Calculated properties

Compound  Space group  Method  Result
triclinic Ag2Cl8NpPb  #2  r2SCAN+U  formation energy -1.4 eV/atom
NaHgMnCl5  C2/c  r2SCAN+U+rVV10  electron density of states mass 0.62 m_e; effective density of conduction states at 300 K 1.2e+19 per cm³; distance to the next conduction band of its spin 0.42 eV; hole mass 4.7 m_e; hole density of states mass 5.6 m_e; effective density of valence states at 300 K 3.4e+20 per cm³
orthorhombic BaNiO5Tb2  #71  r2SCAN meta-GGA  mean spins with what they induce (Ni) 1.91 μB
LiMgScF6  P42nm  r2SCAN meta-GGA  field gradient Vzz (Li) -0.052 ×10²¹ V/m²; field gradient's asymmetry (Li) 0.34; quadrupole coupling size (Li) 0.051 MHz; highest NQR line (Li) 0.026 MHz; field gradient Vzz (Mg) 0.60 ×10²¹ V/m²; field gradient's asymmetry (Mg) 0.35
monoclinic K2Se3Si  #12  HSE06 hybrid DFT  calculated band gap 2.8 eV
Mg2GaSbN4  Pmn21  r2SCAN meta-GGA  mean Bader basin volume (Mg) 5.3 Å³; mean Bader basin volume (Ga) 9.7 Å³; mean Bader basin volume (Sb) 13.6 Å³; mean Bader basin volume (N) 17.2 Å³
monoclinic C6H18Si2Te  #15  r2SCAN+rVV10  electrons per atom (filled shells, Si 3p) 2.0; electrons per atom (filled shells, C 2p) 3.7; band centre from the valence band top (filled shells, C 2p) -4.55 eV; electrons per atom (filled shells, H 1s) 0.6; band centre from the valence band top (filled shells, H 1s) -4.94 eV; electrons per atom (filled shells, Te 5s) 1.8
rhombohedral Fe3O8  #166  r2SCAN+U  states at the Fermi level per eV per atom of its element (Fe 3d) 0.019; states at the Fermi level per eV per atom of its element (O 2p) 0.071
melilite-type Ca2Ge2MgO7  -  HSE06 hybrid DFT  calculated band gap 5.4 eV
Nb5As4  I4/m  r2SCAN meta-GGA  reflectance (450 nm) 46 %; reflectance (550 nm) 47 %; reflectance (633 nm) 51 %; reflectance (650 nm) 52 %
monoclinic AsCuO4Rb2  #11  r2SCAN meta-GGA  field gradient Vzz (Cu) -9.40 ×10²¹ V/m²; field gradient's asymmetry (Cu) 0.43; quadrupole coupling size (Cu) 50.0 MHz; highest NQR line (Cu) 25.8 MHz; field gradient Vzz (As) -6.78 ×10²¹ V/m²; field gradient's asymmetry (As) 0.81
rhombohedral Hf3MnN8Sc3  #166  r2SCAN meta-GGA  states at the Fermi level per eV per atom of its element (Mn 3d) 0.088; states at the Fermi level per eV per atom of its element (Sc 3d) 0.22; states at the Fermi level per eV per atom of its element (Hf 5d) 0.21; states at the Fermi level per eV per atom of its element (N 2p) 0.035
monoclinic Ba3CuO9Ru2  #12  r2SCAN meta-GGA  gap slope with pressure 14.5 meV/GPa; calculated gap slope with log volume -2.01 eV; calculated least direct gap slope with log volume -1.36 eV; log moment slope with log volume 0.25; hydrostatic bulk modulus 138 GPa
monoclinic Br6Fr3U  #14  r2SCAN+U  site moments (U) 2.79 μB
tetragonal BrINp2O2  #99  r2SCAN+rVV10 shifted to the HSE06 gap  refractive index at long wavelengths 2.24; electronic permittivity 5.01; refractive index at 589 nm 2.37; birefringence at long wavelengths 0.140; birefringence at 589 nm 0.191; onset of direct absorption at 1 per μm 2.73 eV
triclinic C14H15Cl2HgN3  #2  r2SCAN+SOC  valence spin splitting 0.00 meV; valence spin splitting coefficient α 0.00 eV Å; conduction spin splitting 0.00 meV; conduction spin splitting coefficient α 0.00 eV Å
tetragonal BaCu4Sn2  #140  r2SCAN meta-GGA  volume 19 Å³/atom
cubic As3Fe4O16  #215  r2SCAN+U  density 2.48 g/cm³
trigonal Rh3Sn2  #164  r2SCAN meta-GGA  interband ε2 (3 eV) 11; interband ε2 (5 eV) 6.9
triclinic GaPd4Pt2  #1  r2SCAN meta-GGA  states at Fermi level with spin-orbit coupling 0.91 per eV per atom
hexagonal FeIn2Sc6  #189  r2SCAN meta-GGA  resistivity times mean free path along worst axis 69.6 ×10⁻¹⁶ Ω m²; spin polarisation of current -6 %
orthorhombic Ag6CaMg  #25  r2SCAN meta-GGA  interband ε2 (3 eV) 2.7; interband ε2 (5 eV) 4.1
rhombohedral Fe11Si4V  #166  r2SCAN meta-GGA  states at the Fermi level per eV per atom of its element (V 3d) 0.32; states at the Fermi level per eV per atom of its element (Fe 3d) 0.66; states at the Fermi level per eV per atom of its element (Si 3p) 0.19
rhombohedral CoF6Mg2  #146  HSE06 hybrid DFT  calculated least direct gap 5.29 eV
KH2AsO4  I-42d  r2SCAN meta-GGA  mean Bader charge (K) 0.89 e; mean Bader charge (H) 0.65 e; mean Bader charge (As) 2.82 e; mean Bader charge (O) -1.25 e
Rb2MoO4  C2/m  r2SCAN meta-GGA  hole mass (at 32° from the normal to the bc plane) 4.8 m_e; hole mass (at 32° from c) 7.0 m_e; hole mass (along b) 12 m_e
RbS2AtO8  C2/m  r2SCAN meta-GGA  electron density of states mass 12 m_e; effective density of conduction states at 300 K 9.9e+20 per cm³; distance to the next conduction band 0.44 eV; hole mass 8.1 m_e; hole density of states mass 12 m_e; effective density of valence states at 300 K 9.8e+20 per cm³
rhombohedral O2Pa2SSe2  #166  r2SCAN+rVV10 shifted to the HSE06 gap  refractive index at 589 nm (across c) 4.23; refractive index at 589 nm (along c) 3.88
tetragonal CuRh4Zn5  #123  r2SCAN meta-GGA  mean Bader basin volume (Rh) 16.2 Å³; mean Bader basin volume (Cu) 12.6 Å³; mean Bader basin volume (Zn) 10.8 Å³
monoclinic AsBr5Sr4  #12  HSE06 hybrid DFT  calculated least direct gap 2.63 eV; calculated band gap with spin-orbit coupling 2.60 eV
cubic Sc3Sn  #221  r2SCAN meta-GGA  field gradient Vzz (Sc) -3.23 ×10²¹ V/m²; field gradient's asymmetry (Sc) 0.00; quadrupole coupling size (Sc) 17.2 MHz; highest NQR line (Sc) 3.69 MHz; field gradient Vzz (Sn) 0.00 ×10²¹ V/m²
monoclinic FeNb6Ru5  #12  r2SCAN meta-GGA  plasma frequency 3.02 eV; rms Fermi velocity 2.37 ×10⁵ m/s; resistivity times mean free path 14.6 ×10⁻¹⁶ Ω m²; lowest plasma frequency 2.41 eV; highest plasma frequency 3.34 eV; resistivity times mean free path along best axis 12.5 ×10⁻¹⁶ Ω m²